DFT results

cubic FeSi(110) covered by CsCl-type NdCd(110); r²SCAN+rVV10 with HSE06 band edges (remark: this method failed a lab check: a barrier's change between two metals on one substrate; 4f levels left out); n-SBH: 0.797 eV; p-SBH: 0.659 eV